La<sub>2</sub>TaNbO<sub>8</sub> [P2], neutral lanthanum vacancy (V<sub>La</sub>) (site 2 of 2), 24-atom cell
functional: r2SCAN
mean outward shift of the defect site's first shell of neighbours: 0.141 Å
largest shift of a host atom: 0.277 Å

TiPtSe<sub>4</sub> [P-3m1], neutral selenium vacancy (V<sub>Se</sub>) (site 2 of 4), 36-atom cell
functional: PBE+D3(BJ)
mean outward shift of the defect site's first shell of neighbours: -0.038 Å
largest shift of a host atom: 0.064 Å